DFT results

* SO2F2 (P41212): the Bethe-Salpeter equation for an X-ray absorption spectrum (on r2SCAN's bands) X-ray absorption cross section at the first maximum of the fluorine K edge from the Bethe–Salpeter equation 3.35 Mb
* galenobismutite (PbBi2S4): strained cells' stresses (r2SCAN) input longitudinal modulus for the AMSET calculation 60 GPa
* Mn8Ir (I4/mmm, no. 139), (301) facet: r2SCAN meta-GGA γ_surf 1.63 J/m^2
* MnIrS4 (P21/c, no. 14): r2SCAN meta-GGA formation energy -0.54 eV/atom
* HfTaN (P-3m1, no. 164): r2SCAN meta-GGA average volume per atom 14.3 Å^3/atom
* chalcopyrite LiInTe2: r2SCAN+rVV10 d_h 0.0 pC/N, largest shear piezoelectric strain constant 4.68 pC/N, highest piezoelectric coupling k² for thickness-shear vibration 0.3 %
* PtSbTe (P213, no. 198): Meep, on r2SCAN+rVV10 wire-grid polarisation extinction ratio for 248 nm light 26.4 dB, wire-grid transmission for the passed polarisation at 248 nm 47 %
* MgZnS2 (I-42d, no. 122), temperature: 300: Boltzmann equation in r2SCAN+rVV10 isotropic average of the lattice thermal conductivity tensor at 300 K (Boltzmann transport, r2SCAN meta-GGA) 14.68 W/m·K, κ_lat along the lowest-conductivity axis (T = 300 K, BTE, r²SCAN) 14.39 W/m·K, max/min LTC anisotropy at 300 K (DFT-r2SCAN + BTE) 1.06, mean relative spectral width of the phonon modes at 300 K from Boltzmann transport theory at the r²SCAN level 1.09 %, Wigner coherence term as a fraction of the total lattice thermal conductivity at 300 K (r2SCAN, Boltzmann transport) 1.42 %